Calculated properties

[MS2] galena (PbS) [Fm-3m], neutral S interstitial, 32-atom cell, Pb-rich (remark: doubtful: it includes the strain energy of another functional's geometry): defect formation energy = 3.27 eV
[r²SCAN+D3(BJ)] 3C-gallium(III) phosphide, neutral native P interstitial (Pᵢ), 32-atom cell, Ga-rich: defect formation energy = 5.51 eV
[PET-OMat-S (machine-learned potential)] CoGe₂Ni [Pmn2₁], neutral Co vacancy (V(Co)), 32-atom cell, from the pure elements: defect formation energy = 1.03 eV
[SevenNet-0 (machine-learned potential)] SSe₄Zn₅ [Cm], neutral Se vacancy (V(Se)) (site 1 of 4), 30-atom cell, from the pure elements: defect formation energy = 3.47 eV
[GGA-PBE] BIn₅N₆ [Cm], neutral native N interstitial (Nᵢ), 36-atom cell, from the pure elements: defect formation energy = 2.10 eV
[GGA-PBE] Li5CuCl6 [P3m1], neutral Li vacancy (site 3 of 5), 36-atom cell, from the pure elements: defect formation energy = 3.20 eV
[SCAN] GaAl6PAs6 [Imm2], neutral Ga interstitial, 28-atom cell, from the pure elements (remark: doubtful: it includes the strain energy of another functional's geometry): defect formation energy = 2.87 eV
[PET-OMat-S (machine-learned potential)] InGa3P3As [P3m1], neutral P vacancy (next to 1 Ga and 3 In), 32-atom cell, from the pure elements: defect formation energy = 1.84 eV
[GGA-PBEsol] SnSi4C2Ge3 [Cm], neutral C vacancy (next to 2 Si), 30-atom cell, from the pure elements: defect formation energy = 0.60 eV
[GGA-PBE] ZrPtSi2 [Pmc21], neutral Si vacancy (next to 2 Pt, 4 Si and 4 Zr), 32-atom cell, from the pure elements (remark: doubtful: it includes the strain energy of another functional's geometry): defect formation energy = 1.95 eV
[MACE-MPA-0 (machine-learned potential)] CuGaGe2O6 [R3], neutral O vacancy (4-fold site), 40-atom cell, from the pure elements: defect formation energy = 3.20 eV
[r2SCAN meta-GGA] Ga₅Pd [I4/mcm], neutral Ga vacancy (V(Ga)) (10-fold site), 48-atom cell, Ga-rich (remark: doubtful): defect formation energy = 0.33 eV